DFT results

At the B2GP-PLYP-D3(BJ)//ωB97X-D3(BJ) level, cleavage of the SiH(NH<sub>2</sub>)<sub>2</sub>–NH<sub>2</sub> bond in gas-phase SiH(NH<sub>2</sub>)<sub>3</sub> (remark: not checked against measurements) shows a bond dissociation energy at 0 K of 4.68 eV.

According to ωB97M-V/SMD//B3LYP-D4 with no outer waters and a literature proton hydration energy, the aqueous half-reaction [Cu(C2H6O7P2)(H2O)3] + e⁻ ⇌ [Cu(C2H6O7P2)(H2O)]⁻ + 2 H2O (ligand, in any protonation state: 1-hydroxyethane-1,1-diphosphonate) (remark: this method missed its lab check; the method's mean absolute error on like measurements is 0.49 V) has a standard reduction potential vs. SHE of 0.34 V.

At the DFT-PBEsol level, a rutile TiO<sub>2</sub> supercell (8 formula units) with 1 Be and 2 Ta substituting for Ti atoms (space group Cm, lowest-energy configuration sampled, fully relaxed at zero pressure, a ≤ b in the parent rutile frame) (remark: not checked against measurements; the rutile cell is partly reconstructed) shows a cell length a of 4.618 angstrom, a unit cell parameter b of 4.739 angstrom, a cell length c of 2.935 angstrom, a V/Z of 32.12 Å3 and a maximum deviation of the cell angles from 90° of 0.1 deg.

According to r²SCAN+rVV10, the band of the bend of SiH bonded to Ge and two Si (2 modes per cell) at the reacting site after the step SiH2Cl2(g) → SiHCl2* + H* (at the two atoms of one dimer (bare Si and bare Ge)) on silicon (001) (clean, 2x1 reconstruction) (2.4 nm² per periodic cell) (remark: not checked against measurements; this method's intensities are noisy on Si and Ge, and weak ones by twofold or more; the product may have lower forms) has an infrared intensity I<sub>⊥</sub> (per cell, field perpendicular to the surface plane) of 0.1 km/mol.

At the DFT-PBEsol level, Hf<sub>2</sub>Be<sub>17</sub> [R-3m, #166] (after r2SCAN structural relaxation) shows an a-axis ρ₀λ figure of merit in the constant-mean-free-path approximation of 18.2 ×10⁻¹⁶ Ω m², a (ρ₀λ)_c, constant mean free path of 18.2 ×10⁻¹⁶ Ω m² and a ρ<sub>0λ</sub> from the directionally averaged conductivity in the constant-mean-free-path approximation of 18.2 ×10⁻¹⁶ Ω m².

According to r²SCAN+rVV10, the reaction ZrCl4 → ZrCl3* + Cl* at a full inhibitor layer of butanethiol (bound by BuSH → C4H9S* + ½ H2; 5.6 per nm²), less one molecule per cell, on clean TiN(100) (in-plane cell area 1.78 nm²) (remark: not checked against measurements; an unconfirmed saddle; its electronic state is in doubt; the inhibitors move aside, over an unknown barrier; the reference layer relaxed to a lower form) has an activation energy from the adsorbed state of 1.09 eV.

At the r²SCAN with a full core hole level, an O atom (neighbours In at 2.10 Å (which has 5 O), Zn at 2.13 Å (4 O), In at 2.13 Å (6 O), In at 2.17 Å (5 O)) in amorphous mixed oxide of indium, gallium and zinc in the atomic proportions 4:2:3 (undefected host, quenched structure no. 3, broadening width 1 eV, energies corrected to reproduce the experimental peak in ZnO) (remark: not checked against measurements; a learned potential made the glass) shows an O K-edge XAS peak cross-section (1st of 3 peaks) of 0.98 Mb, an O K-edge XAS peak cross-section (peak 2 of 3) of 0.79 Mb and an O K-edge absorption cross section at the 3rd of 3 peaks of 0.47 Mb.

At the rev-vdW-DF2//r²SCAN+rVV10 level, the reaction Hf(NMe2)4 → HfC4H12N2* + C2H6N* + C2H6N* (Hf(NMe2)4 = tetrakis(dimethylamido)hafnium) at a full inhibitor layer of butanethiol (bound by BuSH → C4H9S* + H*; 0.7 per nm²) on dried non-crystalline SiO<sub>2</sub> featuring exposed, strained Si sites and free OH groups at an areal density of 1.4 nm⁻² (in-plane cell area 1.45 nm²) (remark: not checked against measurements; an unconfirmed saddle; one patch of a glass that a learned potential made; the slab has a lower form) shows a transition-state level, with the zero of energy at the separated reactants of -0.84 eV and an activation energy from the adsorbed state of 0.98 eV.

At the optB86b-vdW level, a 3-layer stack of GaSe in AbbA BaaB AbbA stacking (bottom-up stacking notation, uppercase anions) (remark: not checked against measurements) shows a ⟨φ⟩_2 − ⟨φ⟩_1 (layer averages of the electrostatic potential at the atoms, numbered from the lowest layer) of 10.4 mV and a ⟨φ⟩_3 − ⟨φ⟩_2 (layer averages of the electrostatic potential at the atoms, numbered from the lowest layer) of -10.4 mV.

According to DFT (LDA), wurtzite ZnO with S on 4.17% of the anion sites (stress-free, Zn48O46S2 cell) (remark: not checked against measurements) has an ε<sub>11</sub>^S (static, ⊥ c) of 9.48 and a static dielectric constant along c at fixed strain of 10.32.

At the r²SCAN-D4/SMD//B3LYP-D4 with no outer waters level, the aqueous conversion of [NbO(C2H6O7P2)(OH)(H2O)2] (distorted octahedral, singlet, ligand bound by 2 phosphoryl O, protonated at alcohol O and phosphoryl O ×2) to [NbO(C2H6O7P2)(OH)(H2O)] (octahedral, singlet, ligand bound by 1 alcohol OH and 2 phosphoryl O, protonated at coordinated alcohol O and phosphoryl O ×2) (balanced by liquid water; ligand, in any protonation state: 1-hydroxyethane-1,1-diphosphonate) (remark: not checked against measurements) shows a ΔG⦵ at 25 °C of 9.8 kJ/mol.

According to harmonic transition-state theory on RPBE//rev-vdW-DF2, the reaction CH<sub>3</sub>C(CH<sub>2</sub>)CH<sub>2</sub>* + O* → CH<sub>3</sub>C(CH)CH<sub>2</sub>* + OH* on the Mo(110) surface has a log10 of the forward rate constant in s⁻¹ at 200 °C, per site at unit coverages of -0.8, a log10 of the forward rate constant in s⁻¹ at 300 °C, per site at unit coverages of 1.6, a log10 of the forward rate constant in s⁻¹ at 400 °C, per site at unit coverages of 3.3 and a base-10 logarithm of the per-site reverse rate constant in s⁻¹ at 300 °C and unit coverages of 8.0.

According to DFT (r2SCAN), an O atom (bonded to 3 Ga; 2.76 Å from the defect) at an O vacancy holding one H (charge -1; as H on metal; the missing O was bonded to 1 In and 2 Ga; nearest metals Ga at 1.6 Å, In at 2.3 Å, Ga at 2.6 Å, Zn at 3.5 Å and Ga at 3.5 Å) in InGaZnO<sub>4</sub> in a low-density amorphous state at 5.53 g/cm³ (remark: not checked against measurements; a learned potential made the glass; metals trap two of the electrons, and in HSE06 such forms are almost never as stable as charge +1; includes a lasting rearrangement of the glass; without the cell's charged background, about 0.2 eV higher per unit of positive charge; with the core hole its sign may differ) has an initial-state contribution to the O 1s binding energy shift from the average over O atoms in the defect-free film of 0.76 eV and an initial-state oxygen 1s core-electron binding energy minus that of the same atom without the defect of 0.00 eV.

According to r²SCAN+rVV10, few-layer WSe<sub>2</sub> (5 layers, AbA BcB AbA CaC AbA stacking order) (bottom-up stacking notation, uppercase anions) (remark: not checked against measurements) has a ⟨φ⟩_5 − ⟨φ⟩_4 (layer averages of the electrostatic potential at the atoms, numbered from the lowest layer) of -53.7 mV and an areal density of electrons transferred upward from layer 4 to layer 5 of 1.52 ×10¹² cm⁻².

According to hybrid DFT (HSE06), P on O's site in monoclinic HfO2 [P21/c] (on the O site with 3 Hf neighbours at a mean 2.08 Å, net spin 0 μB at charge +3 and 1 μB at charge +2, in a metastable form at charge +3) (remark: it has rearranged away from the named sites; one charge is never the lowest (negative U); one vibration describes it poorly; the host also self-traps holes; such values missed their lab check) has an emission bandwidth at 0 K for hole capture by a center of charge +2 of 0.41 eV.

According to HSE06 ΔSCF on r²SCAN+rVV10 geometries, a Hf atom (in C4H12HfO4; bonded to 4 O, and to Ge of the surface) of reacted Hf(OMe)4 (inserted into a surface Ge-Si bond) on Si<sub>0.5</sub>Ge<sub>0.5</sub>(100)-(2×1) with the dangling bond of every dimer atom saturated by one H (coverage 0.82 × 10¹⁴ cm⁻²) (remark: not checked against measurements; one random arrangement of the alloy; other products may be lower; less sure for a transition metal in a compound) has a core-level Hf 4f7/2 binding-energy shift (relative to Hf bonded to 4 O in gaseous Hf(OMe)4) of -0.78 eV.

According to hybrid DFT (HSE06), the point defect H<sub>i</sub> in β-Si<sub>3</sub>N<sub>4</sub> (charge state +1) has an on-site force constant of H along the softest direction of 6.7 eV/Å², an on-site force constant of H along the intermediate principal axis of 6.7 eV/Å² and a largest eigenvalue of the on-site force-constant matrix of H of 21.7 eV/Å².

According to r²SCAN+rVV10, SiHMe3 adsorbed on bare Co(0001) (1.19 intact molecules per nm²) (remark: this method missed its lab check; at best metastable, as a reacted form is lower in r2SCAN+rVV10) has an adsorption energy E<sub>ads</sub> (negative = exothermic) of -0.45 eV.

According to RPBE + transition-state theory with a kT/h prefactor, an N dangling bond (backed by three Ga) near the interface of Al2O3 on GaN(0001) (1.0 Å into the GaN from interface 2, the N face, (000-1), of GaN against Al2O3, total charge 0, reaction: N• + H2 → N-H + H) (remark: one path at one site in one model; no saddle lies above both ends; not checked against measurements) has a zero-point-corrected log10 of the reverse reaction rate in s⁻¹ at 125 °C of 7.0 and a zero-point-corrected log10 of the reverse reaction rate in s⁻¹ at 400 °C of 9.6.

At the ωB97M-V//ωB97X-D3(BJ) level, the gas-phase ion-pair dissociation e⁻ + SiHClI<sub>2</sub> → SiHI<sub>2</sub>⁺ + Cl⁻ + e⁻ (remark: not checked against measurements) shows a thermodynamic threshold (T = 0 K) of 8.28 eV.

At the rev-vdW-DF2 level, adsorbed layer of I atoms on Al-terminated theta-CuAl<sub>2</sub>(001) (slab cell with a surface area of 1.46 nm²) (remark: the surface itself rearranges) shows a work function Φ at 7.5 nm⁻² of 4.92 eV, an average Bader charge per adsorbate at a coverage of 7.5 nm⁻² of -0.64 e, a work function Φ at 8.2 nm⁻² of 5.02 eV and an average Bader charge per adsorbate at a coverage of 8.2 nm⁻² of -0.63 e.

According to r²SCAN + Boltzmann transport with electron-phonon scattering, IrGe [Pnma, #62] (b is the shortest and c the longest lattice vector) (remark: this method missed its lab check) has a phonon-limited electrical resistivity along a at 295 K of 72.9 μΩ-cm, a b-axis phonon-limited resistivity at 295 K of 20.9 μΩ-cm, a c-axis phonon-limited resistivity at 295 K of 36.9 μΩ-cm, a 295 K lattice-scattering resistivity ρ<sub>ph</sub> (harmonic mean over the three principal axes) of 33.9 μΩ-cm and an EMFP at 295 K (ρλ product / phonon-limited resistivity) of 3.11 nm.

At the PBEsol ΔSCF on r²SCAN+rVV10 geometries level, a surface Al atom (bonded to 3 O, and to C of the adsorbate; 0.4 Å above the adsorbate-free surface's top heavy atom; one of 2 alike) beside intact adsorbed AlMe2(OiPr) on bare, unpassivated (0001) surface of the α polymorph of Al<sub>2</sub>O<sub>3</sub> (coverage 0.73 × 10¹⁴ cm⁻²) (remark: its lab check passed, but had no case like this; its calibration, in a metal, may not carry over; at best metastable, as a reacted form is lower) shows an E<sub>B</sub>(Al 2p3/2) (adsorbate-free surface E<sub>vac</sub> = 0, calibrated to one experimental line) of 78.73 eV.

According to RPBE on r²SCAN geometries, vacancy-mediated lithium diffusion in HfN [Fm-3m, #225] (Hf-site species + V_Hf pair, chemical-potential range cut off by elemental precipitation or spontaneous vacancies, stability against other compounds not imposed) (remark: the same calculation in r2SCAN missed its lab check; diffusion in real samples may be far faster) has a Q with thermal equilibrium vacancies (Hf-rich limit) of 4.17 eV and a Q with thermal equilibrium vacancies (N-rich limit) of 3.40 eV.